Calculated properties

Q: What does r2SCAN give for Ga2ZnPt2Y (space group P-3m1, #164)?
A: The ⟨V_Bader⟩(Y) is 15.0 Å^3, the ⟨V_Bader⟩(Pt) is 24.7 Å^3, the ⟨V_Bader⟩(Zn) is 12.4 Å^3 and the ⟨V_Bader⟩(Ga) is 14.4 Å^3.

Task: estimate the r2SCAN result for PdCuS2 (space group Pmna, #53).
Answer: ⟨V_Bader⟩(Cu) 13.5 Å^3, ⟨V_Bader⟩(Pd) 19.4 Å^3 and ⟨V_Bader⟩(S) 20.2 Å^3

Task: estimate the r²SCAN+rVV10 result for Np3AgTl2S8 (space group Cm, #8).
Answer: ⟨V_Bader⟩(Tl) 32.0 Å^3, ⟨V_Bader⟩(Ag) 18.9 Å^3, ⟨V_Bader⟩(Np) 18.9 Å^3 and ⟨V_Bader⟩(S) 30.2 Å^3

Task: estimate the r2SCAN result for TaPd2Ag (space group P4/mmm).
Answer: ⟨V_Bader⟩(Ta) 13.9 Å^3, ⟨V_Bader⟩(Pd) 17.1 Å^3 and ⟨V_Bader⟩(Ag) 16.4 Å^3